First-principles data

| Compound | Space group | System | Functional | Remark | Result |
|---|---|---|---|---|---|
| 4H-SiC | P6₃mc, No. 186 | substitutional Ga impurity at the Si site paired with a substitutional B impurity at the Si site (Ga_Si–B_Si), 4H polytype, charge -1, spin 1/2, on the hexagonal site of Si and the hexagonal site of Si, about C1 symmetry, nucleus: C with 1 B at 1.82 Å and 3 Si at 1.88 to 1.89 Å, 2.72 Å from the atom with the most spin | r2SCAN on HSE06 geometries | - | integrated spin magnetization in the atom's Voronoi volume 0.112 electrons |
| VN | P-6m2 | F migration by the interstitial mechanism, on the way F takes a site of N and pushes that atom out, at the highest saddle for diffusion in three dimensions, F next to 3 V and 2 N, host N displaced off the lattice sites | r²SCAN | rough, from a coarse k-mesh | relaxation volume 12.3 Å^3 |
| As₂Se₃ (amorphous) | - | one N2 molecule | transition-state theory on PBE0-D3(BJ) on r2SCAN+rVV10 geometries | not checked against measurements; a learned potential made the glass; uncertain by an order of magnitude or more; a real film may be far more permeable; in some cells one of the path's saddles is unconfirmed, so the barrier may be too low, or a lower path may be missing, or the top is approximate, as no saddle converged, or what the saddle joins is unconfirmed, or the barrier is only a lower bound for its path | log10 of the permeability coefficient in mol/(m·s·Pa) at infinite dilution and 25 °C, median over 5 simulation cells -29.8; log10 of the permeability coefficient in mol/(m·s·Pa) at infinite dilution and 200 °C, median over 5 simulation cells -24.1; log10 of the permeability coefficient in mol/(m·s·Pa) at infinite dilution and 400 °C, median over 5 simulation cells -21.2 |
| wurtzite-type AlN with calcium substituted on 8.33% and hafnium on 8.33% of the cation sites | - | -3% biaxially strained (0001) film, disorder represented by a single Al₄₀Ca₄Hf₄N₄₈ SQS, concerted polarization flip through the flat-layered hexagonal structure | DFT-LDA | not checked against measurements | polarization switching barrier 566.4 meV per formula unit; energy difference between the reversed and initial states at fixed dopant positions 17.8 meV per formula unit; P_sp (half the switching charge along c) 140.2 μC/cm² |
| hydroxylated anatase TiO2(001), with 4.7 terminal OH per nm² | - | Cl atom (bonded to Zr, and to Ti of the surface; one of 3 alike) of intact adsorbed ZrCl4, coverage 0.78 per nm² | r2SCAN ΔSCF on r2SCAN+rVV10 geometries | not checked against measurements; the real surface's full reconstruction is left out | Cl 2p3/2 binding energy minus that of Cl bonded to Zr in gaseous ZrCl₄ -1.95 eV; Cl 2p3/2 CLS in the initial-state approximation, relative to Cl bonded to Zr in isolated ZrCl₄ molecules -0.48 eV; Cl 2p3/2 core-level shift minus its initial-state part, relative to Cl bonded to Zr in gas-phase ZrCl₄ -1.47 eV |
| densified amorphous SiO₂ network | - | reaction Si-O + NH3 → Si-NH2 + H-O of one molecule with one Si-O bond, lowest located in a site search for this bond type | rev-vdW-DF2 on r2SCAN+rVV10 geometries | barely checked against measurements; the glass is a bond-switching model; probably about 0.2 eV too low, to judge by coupled cluster on molecules | energy of the activated complex relative to the free gas and the bare glass 0.41 eV |
| bare Ru(0001) | - | band of the skeletal bend at C bonded to O and W (mixed with the skeletal bend at W bonded to five C and four Ru; the higher in wavenumber of 2 such; 5 modes per cell) at the reacting site after the step W(CO)6 → W(CO)5* + CO*, 1.0 nm² cell | rev-vdW-DF2 | not checked against measurements; the product may have lower forms | surface-normal component of the infrared intensity per cell 21 km/mol |
| wurtzite GaN with P on 2.08% of the anion sites | - | stress-free, Ga48PN47 cell | r2SCAN+rVV10 | not checked against measurements | ε_⊥^S (static, E ⊥ c) 9.71; static dielectric tensor component ε_33 at fixed strain 10.73 |
| O interstitial in 3:1:2 (In:Ga:Zn) amorphous In-Ga-Zn oxide | - | where the defect of charge 0 is a peroxide species, first O coordinated to Zn at 1.99 Å and In at 2.29 and 2.36 Å, second to In at 2.15 and 2.48 Å | HISS | a learned potential made the glass; not checked against measurements, and a related check on crystals missed; a single hole may be bound too weakly; one site in one model | effective electron–electron correlation energy U -0.80 eV |
| a-SiO₂/ML-MoS₂ | - | Si atom (bonded to 3 O at 1.61 to 1.65 Å and 1 Si at 2.43 Å; 1.4 Å from the defect's centre; 7.1 Å into the amorphous SiO2 from the other interface) at an O vacancy (charge 0; 7.6 Å into the amorphous SiO2 from the interface) in a stack | HSE06 ΔSCF on HSE06+D3(BJ) geometries | atoms' shifts narrowly missed their lab check; one small model of the interface; the frozen core made Si's shifts 12% too large in test molecules | Si 2p BE shift (reference: mean peak position inside the amorphous SiO₂, defect absent) -0.70 eV |
| Al₃Zr | I4/mmm, No. 139 | unsupported (001) film with a thickness of 1.08 nm, made, D0₂₃, 7 atomic layers, symmetric Al termination, cleaved 2.14 Å above the next Al–Zr plane | PBEsol on rescaled r2SCAN geometries | - | N(E_F) 0.513 states/(eV atom) |
| monoclinic HfO₂ | P2₁/c, No. 14 | substitutional Zr impurity at the Hf site paired with a substitutional Ta impurity at the Hf site (Zr_Hf–Ta_Hf), 0 charge state, S = 1/2, symmetry close to C1 | HSE | - | sum of Hf atomic spin populations 0.05 electrons; sum of O atomic spin populations 0.25 electrons; sum of Ta atomic spin populations 0.68 electrons; sum of Zr atomic spin populations 0.02 electrons |